First-principles data

Sc2Au3P4 (scandium gold phosphide) [C2/m]; r2SCAN+rVV10; magnetic moment per atom: 0.00 μB per atom
Zr3P4S14 [C2/m]; r2SCAN+rVV10; magnetic moment per atom: 0.00 μB per atom
Ta3O4N [C2/m]; r²SCAN; magnetic moment per atom: 0.00 μB per atom
Cu2ZnGe2 (copper zinc germanide) [Cmmm]; r²SCAN; magnetic moment per atom: 0.00 μB per atom
Zr2SnS6 [P63/mmc]; r2SCAN+rVV10; magnetic moment per atom: 0.00 μB per atom
Co2TiSi (cobalt titanium silicide) [Pnma]; r²SCAN (remark: the magnetic order is undecided); magnetic moment per atom: 0.00 μB per atom [experiment: Co2TiSi (L2_1, Fm-3m): saturation moment per atom 0.49 μB]
Mn7W2N9 [C2]; r²SCAN (remark: the magnetic order is undecided); magnetic moment per atom: 0.00 μB per atom
cubic tricobalt tetraselenide; r²SCAN (remark: the magnetic order is undecided); magnetic moment per atom: 0.00 μB per atom
chalcopyrite SnMgSb2; r2SCAN+rVV10; magnetic moment per atom: 0.00 μB per atom
Ba5C2F2 [I4/mmm]; r²SCAN (remark: the magnetic order is undecided); magnetic moment per atom: 0.27 μB per atom
BiTa3O9 (bismuth tantalum oxide) [P21/m]; HSE06; magnetic moment per atom: 0.00 μB per atom
WAsO4 [Pmc21]; r2SCAN+rVV10; magnetic moment per atom: 0.00 μB per atom